Calculated properties

ωB97M(2) with measured sublimation enthalpies run on reaction Rh(C2H4)2Cp(g) + 5 HCOOH(g) → Rh(s) + 2 C2H4(g) + 10 CO(g) + 15/2 H2(g) (remark: the same calculation in ωB97M-V missed its lab check) finished: ΔHr at 298 K = 7.35 eV
ωB97M-V with measured sublimation enthalpies run on reaction Ru(CH2CHCHCH2)(PhEt)(g) + 32/3 O3(g) → Ru(s) + 12 CO2(g) + 8 H2O(g), PhEt: ethylbenzene (remark: this method missed its lab check) finished: ΔHr at 298 K = -90.14 eV
ωB97M-V with measured sublimation enthalpies run on reaction Ni(CH2CHCH2)Cp(g) → Ni(s) + CpH(g) + 1/3 CH3CHCH2(g) + C2H2(g) (remark: this method missed its lab check) finished: ΔHr at 298 K = 0.77 eV
CCSD(T) with measured sublimation enthalpies run on reaction Pt(CH3)3Cp(g) + CH3CH2I(g) + 2 H2(g) → Pt(s) + CpH(g) + C2H4(g) + 3 CH4(g) + HI(g) finished: ΔHr at 298 K = -2.40 eV
ωB97M(2) with measured sublimation enthalpies run on reaction Ir(C2H4)2Cp(g) + 9/4 H2O(g) → Ir(s) + 7/8 CpH(g) + 7/4 C2H4(g) + 9/8 CO2(g) + 21/8 H2(g) (remark: the same calculation in ωB97M-V missed its lab check) finished: ΔHr at 298 K = 1.61 eV
ωB97M-V with measured sublimation enthalpies run on reaction 2 MoCp2Cl2(g) + 10 N2H4(g) → Mo(s) + MoCl4(g) + 20 HCN(g) + 20 H2(g) (remark: this method missed its lab check) finished: ΔHr at 298 K = 16.19 eV
ωB97M-V with measured sublimation enthalpies and rev-vdW-DF2's formation energy of the solid run on reaction 2 NiCp(NO)(g) + 3/2 [AlCl3]2(g) + 15/2 H2(g) → Ni2Al3(s) + 2 CpH(g) + N2(g) + 9 HCl(g) + 2 H2O(g) (remark: this method missed its lab check) finished: ΔHr at 298 K = 0.37 eV
CCSD(T) with measured sublimation enthalpies and rev-vdW-DF2's formation energy of the solid run on reaction 5 Ti(N(CH₃)₂)4(g) + 9 SiH₂I₂(g) → Ti₅Si₃(s) + 6 SiHI₃(g) + 20 CH₃NCH₂(g) + 16 H₂(g) finished: ΔHr at 298 K = 22.77 eV
CCSD(T) with measured sublimation enthalpies run on the reaction WCl5(g) + 5/4 Si2H6(g) → W(s) + 5/2 SiCl2(g) + 15/4 H2(g) finished: ΔHr at 298 K = -0.39 eV
ωB97M(2) with measured sublimation enthalpies and rev-vdW-DF2's formation energy of the solid run on reaction Ni(iPr-amd)2(g) + 2 SiH2I2(g) → NiSi2(s) + 2 CH3CH(CH3)NCHCH3(g) + 2 C2H2(g) + 2 HCN(g) + 3 H2(g) + 4 HI(g), iPr-amd: N,N'-diisopropylacetamidinate (remark: the same calculation in ωB97M-V missed its lab check) finished: ΔHr at 298 K = 9.41 eV
CCSD(T) with measured sublimation enthalpies and rev-vdW-DF2's formation energy of the solid run on the reaction TiCl4(g) + 8 SiH3Cl(g) → TiSi2(s) + 6 SiH2Cl2(g) + 6 H2(g) finished: ΔHr at 298 K = -1.51 eV
ωB97M(2) with measured sublimation enthalpies and rev-vdW-DF2's formation energy of the solid run on reaction TaH3Cp2(g) + 2 SiH4(g) → TaSi2(s) + 2 CpH(g) + 9/2 H2(g) (remark: the same calculation in ωB97M-V missed its lab check) finished: ΔHr at 298 K = -0.03 eV